compound, symmetry, case, functional, remark, result
bismuth tellurium iodide (BiTeI), "P21/m, No. 11", N incorporated on the Te sublattice, r2SCAN+rVV10 with HSE06 band edges, further charges may be stable, (0/1−) charge transition level above the VBM 0.07 eV; (0/1−) charge transition level below the CBM 1.66 eV
diamond-cubic germanium, -, "migration of the N interstitial, charge state +1", RPA+ on HSE06's orbitals, "The final single points moved r2SCAN's barrier by -0.13 eV, so it depends on the k-points, or on which electronic state a run finds; HSE06's gap at that k-point is only 0.40 eV in one structure, and the RPA is unsure at small gaps; The program warned of gap_may_close", migration energy Em for 3D transport 0.75 eV